DFT results

bare β-Ga2O3(010), ligand transfer O* + MoF6 → O-MoF5* + F*, which hands F to a top Ga atom (originally bonded to 3 O), 1.37 nm² cell / HSE06-D3(BJ)//r2SCAN+rVV10 (remark: not checked against measurements; the surface is metastable, as it has a lower form) / transition state energy with respect to the separated reactants: -2.20 eV / Ea,rev: 0.27 eV